Computed values

the dissociation of adsorbed H2O into adsorbed OH and H on O-covered, Si-terminated tetragonal MoSi2(112) (14.5 O nm⁻²) (simulation cell of 1.24 nm² in the surface plane) was studied in harmonic transition-state theory on rev-vdW-DF2 (remark: this method missed its lab check on clean surfaces' barriers; the layer has a lower arrangement that the search missed; the barrier may be too high, as the path starts above the reactants' lowest state; the surface itself rearranges; the layer rearranges into a higher form than its reference, and a lower one may exist; may include a further rebuilding of the surface; any barrier to entering the layer is left out), where its decadic logarithm of the reactive sticking coefficient at 300 °C in the absence of blocking by the layer equals -5.1.